Pb$_4$SnS$_3$Se$_2$ [#8] | r2SCAN+rVV10 (remark: doubtful) | harmonic average of the effective mass of holes over crystal directions 0.186 m_e
Cu$_2$CdGeTe$_4$ [#5] | SG4 | V/N 27.9 Å³ per atom
tetragonal FH₂K₂Rb(001) slab [I4/mmm], 8.4 Å thick film | LDA | ionization energy 4.16 eV
Sc$_8$Ag$_3$AuHg$_2$Al$_2$ [#8] | HSE12 | D(E) averaged from about 0.4 eV below to about 0.4 eV above E$_F$ 0.459 states/eV per atom
lithium silver manganese chloride Li$_2$AgMnCl$_6$ [#1] | PET-OMat-S (machine-learned potential) | arithmetic mean of the Voigt and Reuss shear moduli 8.83 GPa | isotropic Young's modulus in the Voigt–Reuss–Hill (VRH) scheme 22.91 GPa | ν (Hill average) 0.297
Sr$_4$In$_2$Ga intermetallic [#166], (10-11) surface, 4.8 Å thick film | HSE06 | D(E) averaged from about 0.2 eV below to about 0.2 eV above E$_F$ 1.281 states/eV per atom
SrAsF [#63] | HSE06 | D(E) averaged from about 0.4 eV below to about 0.4 eV above E$_F$ 0.140 states/eV per atom
InAl4P5 [I-4] | AM05 (remark: doubtful: it includes the strain energy of another functional's geometry) | formation enthalpy -0.46 eV/atom
MnFe$_7$ intermetallic [#139], (100) surface, 5.9 Å thick film | PBEsol+DMFT | largest long-lived d-shell local moment in the paramagnetic state 3.159 Bohr magnetons | largest instantaneous d-shell magnetic moment 3.431 Bohr magnetons
MoCo$_2$Pt intermetallic, film, in (100) orientation,, ca. 7 Å thick, outermost cobalt exchanged for iridium | PBEsol | net magnetic moment μ 0.28 μ_B/atom
cobalt silicide Co$_2$Si$_3$ [#164], (0001) surface, 13.9 Å thick film | r²SCAN | D(E) averaged from about 0.2 eV below to about 0.2 eV above E$_F$ 0.272 states/eV per atom | spin polarisation in the vicinity of the Fermi level 41.71 % | highest spin moment of any atom 0.491 Bohr magnetons
Al$_5$AsSb$_4$(100) slab [#44], 4.3 Å thick film | r2SCAN+rVV10 | electron affinity 3.71 eV
VNi$_{14}$Ga intermetallic [#123], neutral nickel vacancy defect (Va$_{Ni}$) (site 5 of 5), 32-atom supercell, referenced to the pure elements | N12 (remark: doubtful: it includes the strain energy of another functional's geometry) | E$_f$ 1.85 eV
tantalum molybdenum silicide TaMoSi [#189], manganese substitutional on molybdenum (Mn$_{Mo}$), 1 out of 9 | r2SCAN-L (remark: doubtful: it includes the strain energy of another functional's geometry) | ΔE$_{sub}$ 0.10 eV
calcium tin telluride CaSn$_2$Te$_3$ [#71], (010) surface, 9.4 Å thick film | PBEsol | ionization energy 4.11 eV
CoAg intermetallic [#156], (11-20) surface, 6.7 Å thick film | HSE12 (remark: doubtful: the cells may be in different spin or electronic states, so their differences needn't come from the stated change) | net magnetic moment μ 1.04 μ_B/atom
TeSe$_2$ [#5] | HSE06+D3(BJ) | computed widest band gap in the vicinity of the Fermi level 1.223 eV | computed HOMO-LUMO gap 1.223 eV
Ti2VO6 [Pnnm], (001) surface, 12.4 Å film | r²SCAN | ionization energy 4.43 eV
Sr$_2$Cu intermetallic [#62], (010) surface, 6.4 Å thick film | r²SCAN (remark: doubtful) | D(E) averaged from about 0.2 eV below to about 0.2 eV above E$_F$ 0.747 states/eV per atom
iridium tin sulfide IrSnS$_4$ [#12] | OFR2 | computed VBM–CBM gap 0.00 eV
tantalum tungsten carbide TaWC$_2$ [#187], (11-20) surface, 5.9 Å thick film | HSEsol | computed VBM–CBM gap 0.00 eV
cadmium mercury selenide Cd$_5$Hg$_2$Se$_7$ [#1], neutral antisite mercury on the cadmium sublattice (Hg$_{Cd}$) (site 3 of 5), 28-atom supercell, referenced to the pure elements | PET-OMat-S+D3(BJ) (machine-learned potential) | E$_f$ 0.82 eV
BaZn$_2$Al intermetallic [#166] | SevenNet-l3i5 (machine-learned potential) | V/N 26.0 Å³ per atom
Cu5Zn2Al [I4/mmm], (100) surface, 9.3 Å film | r²SCAN | nearest-neighbor distance averaged over all atoms 2.520 Å | film thickness measured between the outermost atomic centers 7.662 Å | minimum distance between any two atoms 2.493 Å